Computed values

| crystal | symmetry | case | method | remark | result |
|---|---|---|---|---|---|
| YGeAsTe | R3m | - | r²SCAN+D4 | - | average volume per atom 26.6 Å³ per atom |
| ZrGaAlGe | I4̄m2 | (110) slab | r²SCAN | - | WF 4.17 eV |
| Mg₃NiTi₄O₁₂ | R3̄ | - | r²SCAN | - | average volume per atom 10.2 Å³ per atom |
| KNa₁₁Rh₆F₃₆ | P3 | - | r²SCANh | - | calculated band gap Eg 1.69 eV |
| Cs12Ag5BiCuTa5Te20Se4 | F222 | (001) surface | r²SCAN+rVV10 | may be polar | E_surf 0.21 J m⁻² |
| Cu₇Ge₂ | C2/m | - | r²SCAN | - | E_f 0.02 eV/atom |
| Y₂Mn₃Te₃O₁₈ | P321 | - | r²SCAN+rVV10 | - | E_f -2.00 eV/atom |
| Be₄BO₄N | R3m | - | HSEsol | - | average volume per atom 6.5 Å³ per atom |
| LiSr2SiCl | P63/mmc | - | HSE | - | calculated direct band gap 0.72 eV |
| Cd₂SiTe₄ | I4̄ | - | r²SCAN+rVV10 | - | bulk modulus 33 GPa |
| ThTe₂ (thorium ditelluride) | P3̄m1 | - | r²SCAN+U+rVV10 | - | barrier height for layer gliding 1.67 meV/Å²; energy barrier for interlayer sliding at the more resistant gap if two exist 1.67 meV/Å² |
| Ba₃Ti₂O₆(O₂) | Cm | - | r²SCAN+U+rVV10 | - | theoretical density 5.62 g/cm^3 |
| Ca₃CdO₄ | I4/mmm | - | r²SCAN | - | E_f -2.74 eV/atom |
| ordered BeHf₀.₅Zr₀.₅Te | Amm2 | - | r²SCAN+rVV10 | - | average volume per atom 20.2 Å³ per atom |
| Rh3RuO6 | R3 | (10-14) surface | r²SCAN | - | E_surf 1.57 J m⁻² |
| Ni₁₅OsIr₂Zn₂ | R3̄m | (0001) slab | r²SCAN | - | WF 5.15 eV |
| Sc₃Hf₄N₈ | R3̄m | nonmagnetic calculation | r²SCAN+rVV10 | - | theoretical density 9.08 g/cm^3; cohesive energy of the solid 7.21 eV/atom; electronic density of states at the Fermi level N(EF) 0.13 per eV per atom |
| GeSi₂O₆ | C2 | - | r²SCAN+rVV10 | - | electron density-of-states effective mass 0.51 m0; hole DOS mass 10.74 m0; smallest splitting between the lowest and next conduction bands near the conduction band minimum 3.65 eV; electron effective mass in the lightest direction 0.49 m0; maximum directional electron effective mass 0.57 m0; magnitude of the exchange splitting of the conduction band edge 0.00 eV |
| Co₅Si | Pmmn | (001) slab | r²SCAN | - | E_surf 2.13 J m⁻² |
| MgSi₁₆O₃₂ | P2/m | - | HSE | - | calculated direct band gap 3.30 eV |
| Rb2LiScH6 | Fm-3m | - | r²SCAN | - | calculated direct band gap 3.47 eV |
| Hf₂TiO₆ | Pbca | - | r²SCAN | - | magnetic moment 0.00 Bohr magnetons per atom |
| (VO)₂(SO₄)₂·H₂O | P1̄ | - | r²SCAN+U+rVV10 | - | bulk modulus 47 GPa |
| AlOF (aluminum fluoride oxide) | Pnma | - | r²SCAN+rVV10 | - | average volume per atom 10.2 Å³ per atom |
| Rb2Ag2PdTe3 | P21/m | (001) surface | RPBE | relaxed again to a volume 18% larger than its try's | O adsorption energy (RPBE) 1.53 eV |
| ScTi2B6 | R-3m | (10-12) surface | r²SCAN | - | WF 4.02 eV |
| thiospinel CuIr2S4 | Fd-3m | (100) surface | the study of adsorption in HSE06+D4 (starting from r²SCAN+rVV10's structures) | on one of two sides that nearly tie | S* adsorption energy ΔE_ads (hybrid DFT, HSE06+D4) -0.20 eV; HSE06+D4 adsorption energy difference (H minus S) -0.93 eV |
| SrYScHf₂N₅ | P6₃mc | - | r²SCAN | - | theoretical density 8.23 g/cm^3; decomposition energy ΔEd (compound minus competing phases) 14 meV atom⁻¹; cohesive energy of the solid 6.54 eV/atom; electronic density of states at the Fermi level N(EF) 0.14 per eV per atom |
| RhPdBi₂ | P3̄m1 | - | r²SCAN+rVV10 | - | bulk modulus 116 GPa |
| Hg₃Ga₂S₆ | P2₁ | - | r²SCAN for the defects, against the other code's G0W0 band edges | - | p-type pinning level above the G0W0 valence band edge 1.43 eV; n-type pinning energy below the G0W0 conduction band minimum -0.08 eV |
| CuScTi₁₁O₂₄ | P1̄ | - | r²SCAN+U | - | shear modulus 58 GPa; elastic modulus 159 GPa |
| ordered Cd₀.₄Zn₀.₆Se₀.₆S₀.₄ | P2₁ | - | r²SCAN | - | magnetic moment 0.00 Bohr magnetons per atom |